DFT results

A (110) thin film of HgCa (thickness ≈ 10 Å, Mg substituted for the outermost Hg) was studied in DFT-PBEsol, where its average nearest-neighbor distance ⟨dNN⟩ equals 3.180 angstrom, its distance between the outermost atomic planes equals 8.350 angstrom and its substituent–host nearest-neighbor distance in the film equals 3.237 angstrom.
Within DFT-PBEsol, a (110) thin film of SrSiAs2 (~10 Å thick, indexed on the ordered crystal's axes, outermost As replaced by Bi) is found to have an average nearest-neighbor distance ⟨dNN⟩ of 2.550 angstrom, a distance between the outermost atomic planes of 9.620 angstrom and a substituent–host nearest-neighbor distance in the film of 2.519 angstrom.
Within DFT-r2SCAN, the tetragonal W3B2 (101) surface [P4/mbm] (t_film = 8.4 Å) is found to have an average nearest-neighbor distance ⟨dNN⟩ of 2.141 angstrom, a vertical distance between the film's topmost and bottommost nuclei of 7.479 angstrom and a minimum distance between any two atoms of 1.836 angstrom.
the orthorhombic TlRbCsSb (010) surface [Imm2] (t_film = 12.4 Å) was studied in DFT-HSE06, where its average nearest-neighbor distance ⟨dNN⟩ equals 3.374 angstrom, its vertical distance between the film's topmost and bottommost nuclei equals 10.84 angstrom and its minimum distance between any two atoms equals 2.992 angstrom.
the trigonal CrTl2NaCl6 (11-20) surface [P-3m1] (t_film = 13.8 Å) was studied in DFT-HSE06, where its average nearest-neighbor distance ⟨dNN⟩ equals 2.550 angstrom, its vertical distance between the film's topmost and bottommost nuclei equals 13.68 angstrom and its minimum distance between any two atoms equals 2.324 angstrom.
the orthorhombic PtSrO3 (110) surface [Cmcm] (t_film = 12.2 Å) was studied in DFT-r2SCAN, where its average nearest-neighbor distance ⟨dNN⟩ equals 2.071 angstrom, its vertical distance between the film's topmost and bottommost nuclei equals 11.44 angstrom and its minimum distance between any two atoms equals 1.877 angstrom.
Within DFT-HSE06, the (100) surface of ScCuOS [P4/nmm] (3.6 Å film) is found to have an average nearest-neighbor distance ⟨dNN⟩ of 2.103 angstrom, a vertical distance between the film's topmost and bottommost nuclei of 2.377 angstrom and a minimum distance between any two atoms of 1.942 angstrom.
Within DFT-r2SCAN, the tetragonal ordered SnAs0.8P0.2 (001) surface [I4/mmm] (t_film = 14.2 Å) is found to have an average nearest-neighbor distance ⟨dNN⟩ of 2.792 angstrom, a vertical distance between the film's topmost and bottommost nuclei of 11.29 angstrom and a minimum distance between any two atoms of 2.745 angstrom.
Within DFT-HSE06, the (11-20) surface of wurtzite MgS [P63mc] (18.1 Å film) is found to have an average nearest-neighbor distance ⟨dNN⟩ of 2.418 angstrom, a vertical distance between the film's topmost and bottommost nuclei of 16.29 angstrom and a minimum distance between any two atoms of 2.354 angstrom.
Within DFT-r2SCAN, the tetragonal Pd2Ca2Sr (100) surface [P4/mbm] (t_film = 11.8 Å) is found to have an average nearest-neighbor distance ⟨dNN⟩ of 2.854 angstrom, a vertical distance between the film's topmost and bottommost nuclei of 10.36 angstrom and a minimum distance between any two atoms of 2.691 angstrom.
A (100) thin film of WTa4 (≈7-Å-thick layer, film plane {210} in the underlying cubic frame, outermost Ta exchanged for Mo) was studied in DFT-PBEsol, where its average nearest-neighbor distance ⟨dNN⟩ equals 2.636 angstrom, its distance between the outermost atomic planes equals 5.910 angstrom and its substituent–host nearest-neighbor distance in the film equals 2.550 angstrom.
Within DFT-r2SCAN, the monoclinic Sc3Sb2Te (100) surface [C2/m] (t_film = 14.5 Å) is found to have an average nearest-neighbor distance ⟨dNN⟩ of 2.876 angstrom, a vertical distance between the film's topmost and bottommost nuclei of 12.10 angstrom and a minimum distance between any two atoms of 2.791 angstrom.
Within DFT-PBEsol, a (110) thin film of Ag5La4Sr (thickness ≈ 8 Å, Cd substituted for the outermost Ag) is found to have an average nearest-neighbor distance ⟨dNN⟩ of 3.229 angstrom, a distance between the outermost atomic planes of 5.843 angstrom and a substituent–host nearest-neighbor distance in the film of 3.224 angstrom.
Within DFT-PBEsol, the tetragonal AlPt2Mn (110) surface [P4/mmm] (t_film = 8.0 Å) (remark: not the ground state) is found to have an average nearest-neighbor distance ⟨dNN⟩ of 2.586 angstrom, a vertical distance between the film's topmost and bottommost nuclei of 6.487 angstrom and a minimum distance between any two atoms of 2.482 angstrom.
Within DFT-HSE06, the (001) surface of SrCa2Te3 [Immm] (6.8 Å film) is found to have an average nearest-neighbor distance ⟨dNN⟩ of 3.184 angstrom, a vertical distance between the film's topmost and bottommost nuclei of 4.823 angstrom and a minimum distance between any two atoms of 3.107 angstrom.
the tetragonal Pd4Pt5Rh (101) surface [P4/mmm] (t_film = 10.9 Å) was studied in DFT-r2SCAN, where its average nearest-neighbor distance ⟨dNN⟩ equals 2.674 angstrom, its vertical distance between the film's topmost and bottommost nuclei equals 10.18 angstrom and its minimum distance between any two atoms equals 2.569 angstrom.
Within DFT-r2SCAN, the rhombohedral MoSiC2 (11-20) surface [R3m] (t_film = 4.6 Å) is found to have an average nearest-neighbor distance ⟨dNN⟩ of 1.873 angstrom, a vertical distance between the film's topmost and bottommost nuclei of 3.334 angstrom and a minimum distance between any two atoms of 1.812 angstrom.
the tetragonal ordered Mg2.5Zn0.5Ga2 (110) surface [P4/mmm] (t_film = 4.7 Å) was studied in DFT-r2SCAN, where its average nearest-neighbor distance ⟨dNN⟩ equals 2.822 angstrom, its vertical distance between the film's topmost and bottommost nuclei equals 2.610 angstrom and its minimum distance between any two atoms equals 2.776 angstrom.
A (0001) thin film of HfSi2 (thickness ≈ 11 Å, Zr substituted for the outermost Hf) was studied in DFT-PBEsol, where its average nearest-neighbor distance ⟨dNN⟩ equals 2.596 angstrom, its distance between the outermost atomic planes equals 9.179 angstrom and its substituent–host nearest-neighbor distance in the film equals 2.728 angstrom.
Within DFT-r2SCAN, the tetragonal CuAg3 (100) surface [P4/nmm] (t_film = 4.3 Å) is found to have an average nearest-neighbor distance ⟨dNN⟩ of 2.650 angstrom, a vertical distance between the film's topmost and bottommost nuclei of 3.015 angstrom and a minimum distance between any two atoms of 2.399 angstrom.
the monoclinic NiMoB2 (010) surface [P21/m] (t_film = 6.0 Å) was studied in DFT-r2SCAN, where its average nearest-neighbor distance ⟨dNN⟩ equals 1.949 angstrom, its vertical distance between the film's topmost and bottommost nuclei equals 4.691 angstrom and its minimum distance between any two atoms equals 1.713 angstrom.
Within HSE06+D3, an isolated sheet of triclinic SiAsS [P-1] (1 layer thick) is found to have an average nearest-neighbor distance ⟨dNN⟩ of 2.227 angstrom, a distance between the outermost atomic planes of 2.788 angstrom, an a of 4.392 angstrom and a lattice parameter b of 5.845 angstrom.
Within DFT-r2SCAN, the (11-20) surface of AlSnS2 [R-3m] (8.6 Å film) is found to have an average nearest-neighbor distance ⟨dNN⟩ of 2.416 angstrom, a vertical distance between the film's topmost and bottommost nuclei of 7.340 angstrom and a minimum distance between any two atoms of 2.254 angstrom.
Within DFT-HSE06, the tetragonal Al2SrTe4 (100) surface [I422] (t_film = 8.2 Å) is found to have an average nearest-neighbor distance ⟨dNN⟩ of 2.735 angstrom, a vertical distance between the film's topmost and bottommost nuclei of 7.228 angstrom and a minimum distance between any two atoms of 2.613 angstrom.